AlIn2Sb3 in Imm2, #44 was studied in DFT (PBEsol), where its mean distance from Al to its 8 nearest neighbours equals 3.105 Å.
Within DFT (PBEsol), V6AlFeN2 in Amm2, #38 is found to have a mean distance from Al to its 8 nearest neighbours of 2.602 Å.